Ni2Pd4Cu3 (C2/m) by DFT (r2SCAN) => closest Ni–Ni contact distance 2.44 angstrom, shortest Ni–Pd bond length 2.57 angstrom, shortest Pd–Cu bond length 2.58 angstrom
Y8GeSe3S3 (R-3m) by DFT (r2SCAN) => shortest Y–S bond length 2.74 angstrom, shortest Y–Ge bond length 2.81 angstrom, shortest Y–Se bond length 2.89 angstrom
C16H14Br2N2O2 (No. 14) by r2SCAN+rVV10 => shortest H–N bond length 1.02 angstrom, shortest C–H bond length 1.08 angstrom, shortest C–O bond length 1.23 angstrom, closest C–C contact distance 1.39 angstrom, shortest C–Br bond length 1.90 angstrom
PdGa3 (Cmcm) by DFT (r2SCAN) => closest Ga–Ga contact distance 2.51 angstrom, shortest Pd–Ga bond length 2.52 angstrom
BaAgCuS2 (No. 67) by DFT (r2SCAN) => shortest Cu–S bond length 2.17 angstrom, shortest Ag–S bond length 2.67 angstrom, shortest Ba–S bond length 3.19 angstrom
LaRhZn4 (No. 216) by DFT (r2SCAN) => closest Zn–Zn contact distance 2.56 angstrom, shortest Rh–Zn bond length 3.06 angstrom, shortest La–Zn bond length 3.07 angstrom
Mg2PdZn3 (No. 166) by DFT (r2SCAN) => closest Zn–Zn contact distance 2.54 angstrom, shortest Pd–Zn bond length 2.60 angstrom, shortest Mg–Pd bond length 2.97 angstrom
Cs2Ca2NpO6 (No. 12) by DFT (r2SCAN) => shortest Np–O bond length 2.08 angstrom, shortest Ca–O bond length 2.37 angstrom, shortest Cs–O bond length 3.02 angstrom